DFT results

Within r2SCAN, Al-site Cd (CdAl) (site 1 of 3) in Al6CuRu7 (P4/mmm) (16.7% Cd-doped) is found to have a lattice parameter a of 2.980 Å, a length of lattice vector c of 21.48 Å, an average distance from the dopant site to its 8 nearest neighbors of 2.826 Å and a lattice volume change on a per-atom basis of 3.365 %. Fe2ZrSi2 (I4/mmm) was studied in r2SCAN, where its N(E) within ~0.2 eV of EF equals 0.657 states/eV per atom. Within r2SCAN+D3(BJ), Hf2TeSe5 (Pm) is found to have a N(E) within ~0.4 eV of EF of 0.096 states/eV per atom, a polycrystalline shear modulus in the Voigt-Reuss-Hill approximation of 19.39 GPa, a Young's modulus E in the Hill approximation of 48.68 GPa, a highest Gamma-point phonon wavenumber of the calculated cell of 277.9 cm^-1, an alloy formation enthalpy from the P-1 parent compounds HfTe3 and HfSe3 of -5.512 meV atom⁻¹ and a νH of 0.255. PtSnS3Se (Cm) was studied in r2SCAN+D3(BJ) (remark: doubtful), where its CBM effective mass equals 0.43 m₀. Within HSE06, the SnCu2LaSb (110) surface (P4/nmm) (t_film = 6.6 Å) (remark: doubtful: the cells may differ in a second way, such as a distortion that only some of them made, so their differences needn't come from the stated change) is found to have an electron work function of 4.2 eV. Within LDA+U, BaSr2FeSn2O9 (P-3m1) is found to have a N(E) within ~0.4 eV of EF of 0.245 states/eV per atom, a spin polarization P close to the Fermi level of 35.32 % and a highest spin magnetic moment among all atomic sites of 3.769 Bohr magnetons. Within AM05, W substituting for Nb (site 1 of 2) in ZrNb2VN4 (Pmm2) (1 in 8) (remark: doubtful: it includes the strain energy of another functional's geometry) is found to have an energy of substitution of 1.7 eV. Fe2Ce2O3S2 (I4/mmm) was studied in r2SCAN (remark: doubtful), where its cell volume per atom equals 15 Å3/atom. Within SOGGA, neutral antisite Ni on the Au sublattice (NiAu) in Au4NiMg2 (I4/mmm) (28-atom supercell, elemental reference states) is found to have a formation enthalpy of 0.7 eV. the Ti2Se3 (11-20) surface (R-3c) (t_film = 12.5 Å) was studied in PET-OMAD-S (machine-learned potential), where its surface energy per unit area equals 0.8 J/m^2. Within optPBE-vdW, the Zr3Mg (11-20) surface (R-3m) (t_film = 12.7 Å) (remark: doubtful: it includes the strain energy of another functional's geometry) is found to have a surface energy per unit area of 1.5 J/m^2. Zr-site Nb (NbZr) (site 3 of 3) in Ti3Zr5N8 (P4/mmm) (20% Nb-doped) was studied in PBEsol, where its N(E) within ~0.4 eV of EF equals 0.380 states/eV per atom. Within MACE-MPA-0 (machine-learned potential), PdCoSi4 (R-3m) (remark: without LO-TO splitting) is found to have a highest-frequency Γ mode without LO–TO splitting of 342 cm^-1. Within rev-vdW-DF2, neutral antisite Ca on the Pt sublattice (CaPt) (5-fold site) in Al4CuPt3Ca2 (P-4m2) (30 atoms per supercell) is found to have a N(E) within ~0.4 eV of EF of 0.479 states/eV per atom. Within r2SCAN+D3(BJ)-ATM, Nb substituting for Sc (9-fold site) in Sc5Si2Sb (Fmmm) (1 in 20) (remark: doubtful: it includes the strain energy of another functional's geometry) is found to have an energy of substitution of 0.7 eV. Within LDA, a sheet of ZrSnS4 (Pmc21) (2 layers) is found to have an ionisation energy of 6.7 eV. A neutral F vacancy (4-fold site) in Cs2KCdF6 (C2/m) (30-atom cell) was studied in GAM, where its N(E) within ~0.4 eV of EF equals 0.750 states/eV per atom. Within HISS, the La7Sr (100) surface (Immm) (t_film = 9.2 Å) is found to have a computed band gap of 0.0 eV. Within PET-OMAD-S (machine-learned potential), a neutral Hg vacancy (VHg) (site 4 of 5) in Hg5CdSTe5 (Cm) (36-atom supercell, elemental reference states) is found to have a formation enthalpy of 1.3 eV. Within SevenNet-l3i5 (machine-learned potential), the Ti3MgO6 (11-20) surface (R-3) (t_film = 5.2 Å) is found to have a surface energy per unit area of 1.1 J/m^2. Sn2Ge3Te5 (R3m) was studied in r2SCAN, where its computed widest band gap in the vicinity of the Fermi level equals 0.499 eV and its computed energy gap between occupied and unoccupied states equals 0.499 eV. Within optB88-vdW, Ta substituting for Sc in ScTe (P63/mmc) (1 in 16) (remark: doubtful: it includes the strain energy of another functional's geometry) is found to have an energy of substitution of 3.3 eV. A (001) film of Fe5Ni6Ge (about 10 Å thick (on the ordered crystal's own axes), with Cr for the outermost Fe) was studied in r2SCAN, where its magnetic moment equals 1.7 μB per atom. Within LDA, Ga3In3STe5 (Cm) is found to have a reciprocal of the direction-averaged inverse hole effective mass of 0.250 m₀.